With r2SCAN, we obtain for V3Mo2Pd (space group P4/mmm, no. 123) an average DOS within approximately ±0.4 eV of the Fermi level of 0.965 states/eV per atom.

Calculations on the (100) face of CdHg4Te5 (space group Imm2, no. 44) (9.2 Å slab) with HSE06 yield a theoretical band gap E_g of 1.43 eV. Experimentally, bulk Hg0.8Cd0.2Te (alloy, F-43m) has a band gap of 0.16 eV (298 K, optical absorption).

With r2SCAN, we obtain for the (100) face of Ba2CdBi2 (space group Cmc2_1, no. 36) (5.0 Å slab) a surface energy γ of 0.54 J m⁻².

With PBEsol, we obtain for B substituting for C (site 3 of 3) in Cu2C3S3 (space group P-1, no. 2) (1/12 substitution) a ΔE_sub of -0.14 eV.

Calculations on Au4FBr3 (space group Cmm2, no. 35) with r²SCAN+D3(BJ) yield a lattice parameter a of 5.839 Å, a b-axis length of 6.021 Å and a cell length c of 11.15 Å.

Calculations on a sheet of TaFeTe2 (space group P3m1) (2 layers) with rVV10 yield a net magnetization of 0.22 Bohr magnetons per atom.

With RS-DDH, we obtain for a neutral Al vacancy in AlB3N4 (space group P-43m) (64-atom cell) (remark: doubtful) a theoretical maximum gap around the Fermi energy of 2.581 eV.

Calculations on the (001) face of cotunnite PbCl2 (space group Pnma, no. 62) (14.9 Å slab) with r2SCAN yield an EA of 4.09 eV.

With TM, we obtain for CoCuAl (space group P21/m) a net magnetization of 0.51 Bohr magnetons per atom.

Calculations on the (100) face of Sn5Se5S (space group C2/m, no. 12) (18.3 Å slab) with LDA (remark: doubtful: it includes the strain energy of another functional's geometry) yield a surface energy γ of 0.73 J m⁻².

Calculations on a neutral S vacancy in PdPS (space group P2_13, no. 198) (24-atom host supercell) with PBEsol+DMFT yield a largest lasting magnetic moment of any d shell in the paramagnetic regime of 0.068 Bohr magnetons and a largest instantaneous d-shell moment m_inst of 0.904 Bohr magnetons.

With SevenNet-l3i5 (machine-learned potential), we obtain for the (001) face of CeRu4Sn6 (space group I-42m, no. 121) (9.7 Å slab) a surface energy γ of 0.99 J m⁻².

With rVV10, we obtain for a 2D slab of CoI3 (space group R-3, no. 148) (1-layer-thick film) a cleavage energy of 0.33 J m⁻².

Calculations on Co substituting for Rh in ScRh2NiB (space group P4/mmm, no. 123) (1/12 substitution) with PBEsol yield a ΔE_sub of 0.77 eV.

Calculations on Zr2BiAs (space group P6_3/mmc, no. 194) with r²SCAN+SOC yield an average DOS within approximately ±0.4 eV of the Fermi level of 0.333 states/eV per atom.

Calculations on S substituting for Te (3-fold site) in AgInZrTe3 (space group P-1, no. 2) (1/18 substitution) with PBEsol yield a ΔE_sub of -0.63 eV.